Simulation summary

| crystal | system | method | remark | nearest-neighbour distance dNN of Cu (neighbour: Si), charge +1 [Å] | off-center displacement of Cu (charge state +1) [Å] | nearest-neighbour distance dNN of Cu (neighbour: Si), charge 0 [Å] | off-center displacement of Cu (charge state 0) [Å] |
|---|---|---|---|---|---|---|---|
| 3C-SiC | Cu_{C} | r2SCAN | this charge state isn't settled | 2.10 | 0.24 | 2.11 | 0.01 |